transition-state theory on RPBE//r2SCAN+rVV10 gives the etch step Br2(g) → Br (held as an anion, near the surface but with no covalent bond to it) + Br (on a further Si and its neighbour Si), with the surface's Si-Si parted (the first reaction of Br2 near the Si-Si dimer bond of (*Si)2(*SiH)SiBr) on H/Si(100)-(2×1) with H-Si-Si-H dimers (1.18 nm² cell) (remark: r2SCAN+rVV10 missed its lab check on barriers; another bond may react more easily) a log10 of the rate of crossing the barrier in s⁻¹ (from the gas at 1 Torr, per free site, 25 °C) of -9.3, a log10 of the rate of crossing the barrier in s⁻¹ (from the gas at 1 Torr, per free site, 250 °C) of -4.4 and a log10 of the rate of crossing the barrier in s⁻¹ (from the gas at 1 Torr, per free site, 600 °C) of -1.6.

transition-state theory on HSE06-D3(BJ)//r2SCAN+rVV10 with a ωB97M-V cluster correction gives the etch step (*Ge)2(*GeH)Ge(NH2) + HCl(g) → (*Ge)2GeCl(NH2) + *GeH2 (HCl breaking the Ge-Ge dimer bond) on H/Ge(100)-(2×1) with H-Ge-Ge-H dimers (1.28 nm² cell) (remark: r2SCAN+rVV10 missed its lab check on barriers; a higher saddle may lie on the way) a log10 of the rate of crossing the barrier in s⁻¹ (from the gas at 1 Torr, per free site, 250 °C) of -7.4 and a log10 of the rate of crossing the barrier in s⁻¹ (from the gas at 1 Torr, per free site, 600 °C) of -3.2.